First-principles data

Crystal, Symmetry, Case, Functional, Remark, Surface energy [J/m2]
SnPbSr2O6(010) surface, "P2_1/c, #14", film thickness 8.8 Å, r²SCAN+rVV10, -, 1.38
In3B2PAs4(100) surface, "Imm2, #44", film thickness 3.8 Å, mBEEF, doubtful: it includes the strain energy of another functional's geometry, 0.33
Rb2LiCoCl6, P-3m1, "(11-20) surface, 13.7 Å film", GGA-PBEsol, -, 0.19
ordered Sn0.4Ge0.6Se0.2Te0.8(100) surface, "Imm2, #44", film thickness 8.4 Å, DFT-LDA, doubtful: it includes the strain energy of another functional's geometry, 0.37
PdCoZr4(110) surface, "P4/mcc, #124", film thickness 9.1 Å, r2SCAN meta-GGA, -, 1.61
Ir2MoTi3(100) surface, "Cmmm, #65", film thickness 6.5 Å, PET-OMat-S (machine-learned potential), -, 2.40
SrS3 (strontium trisulfide), "Aea2, #41", "(010) facet, film thickness 4.0 Å", GGA-PBEsol, -, 0.33
Ag2GeS3, Imm2, "(100) surface, 7.6 Å film", PET-OMAD-S (machine-learned potential), -, 0.25
Mo4W4Ta(100) surface, "I4/mmm, #139", film thickness 14.2 Å, EAM (force field), -, 2.55
MoV3(010) surface, "Cmcm, #63", film thickness 4.2 Å, GGA-PBEsol, -, 2.86
AuMgCa2(110) surface, "P4/mmm, #123", film thickness 7.6 Å, sX-LDA, doubtful: it includes the strain energy of another functional's geometry, 0.63
La4AsTe3(10-10) surface, "R-3m, #166", film thickness 3.8 Å, GGA-PBEsol, -, 0.95